Simulation summary

Crystal; Symmetry; Case; Functional; E_sol(Ge_N) [eV]; Enthalpy of solution of Ge substituting for N at the solubility limit [eV]; Volume change per Ge atom substituting for N [Å^3]
Hf₅BN₄; I4/m; dilute Ge impurity; PBEsol; 2.17; 3.90; 14.9